compound & symmetry & system & method & result \\
\hline
Ru$_{2}$Si & C2/m, #12 & (0 0 1) slab, 21.7 Å thin film & DFT (r2SCAN) & N(E) within ~0.2 eV of E$_{F}$ 0.643 states/eV per atom \\
Mg$_{2}$RuSn & P6$_{3}$/mmc, #194 & (11$\bar{2}$0) slab, 9.1 Å thin film & MS-B86bl & N(E) within ~0.2 eV of E$_{F}$ 0.506 states/eV per atom \\
TiVAl$_{2}$ & I4/mmm, #139 & (1 0 0) slab, 9.6 Å thin film & DFT (PBEsol) & N(E) within ~0.2 eV of E$_{F}$ 0.769 states/eV per atom \\
Sc$_{2}$AgGa$_{2}$ & P4/mbm, #127 & (1 0 0) slab, 10.1 Å thin film & optB88-vdW & N(E) within ~0.2 eV of E$_{F}$ 0.967 states/eV per atom \\
RhCo$_{3}$ & Pm$\bar{3}$m, #221 & (3 1 1) slab, 5.4 Å thin film & hybrid DFT (HSE06) & N(E) within ~0.2 eV of E$_{F}$ 0.232 states/eV per atom; spin polarization P close to the Fermi level -13.24 %; highest spin moment of any atom 2.347 μ_B \\
BaAg$_{2}$ & P6/mmm, #191 & (11$\bar{2}$0) slab, 14.4 Å thin film & DFT (PBEsol) & N(E) within ~0.2 eV of E$_{F}$ 0.355 states/eV per atom \\
Ru$_{4}$NiSi$_{5}$ & C2/m, #12 & - & HISS & N(E) within ~0.2 eV of E$_{F}$ 0.350 states/eV per atom \\
Pd$_{2}$CuIn & P3m1, #156 & (11$\bar{2}$0) slab, 5.8 Å thin film & HISS & N(E) within ~0.2 eV of E$_{F}$ 0.334 states/eV per atom \\
LaCo$_{4}$B$_{4}$ & P4$_{2}$/n, #86 & (0 0 1) slab, 5.6 Å thin film & DFT (PBEsol) & N(E) within ~0.2 eV of E$_{F}$ 0.761 states/eV per atom \\
CrB-type VB & Cmcm, #63 & (1 0 0) slab, 6.0 Å thin film & DFT (PBEsol) & N(E) within ~0.2 eV of E$_{F}$ 0.850 states/eV per atom \\
MoNiB2 & P21/m & (010) surface, 4.5 Å film & r2SCAN+rVV10 & N(E) within ~0.2 eV of E$_{F}$ 0.640 states/eV per atom \\
TaMoB & Cmcm, #63 & - & BEEF-vdW & N(E) within ~0.2 eV of E$_{F}$ 0.364 states/eV per atom \\